Calculated properties

MnCo2Ge in Fm-3m, Sb substituting for Ge, 1 in 8 by r2SCAN+rVV10 -> DOS within ~0.4 eV of E_F 0.346 states/eV per atom, electron spin polarization in an energy window around E_F 62.41 %, net spin magnetization integrated over the cell 41.07 Bohr magnetons, maximum local spin moment 3.309 Bohr magnetons
NbTl₂CsTe₄ in I4̄2m, (100)-oriented surface, t_film = 12.3 Å by optB88-vdW (remark: doubtful: it includes the strain energy of another functional's geometry) -> E_surf 0.28 J/m2
Ga₂AgLa₂ in C2/m, neutral Ga vacancy defect (9-fold site), simulation box of 30 atoms by DFT-r2SCAN -> max. displacement of host atoms 0.104 Å
CrWNbN₃ in Cm, neutral W vacancy defect, simulation box of 24 atoms by DFT-PBEsol -> DOS within ~0.4 eV of E_F 0.454 states/eV per atom, electron spin polarization in an energy window around E_F 3.37 %, net spin magnetization integrated over the cell 1.89 Bohr magnetons, maximum local spin moment 1.717 Bohr magnetons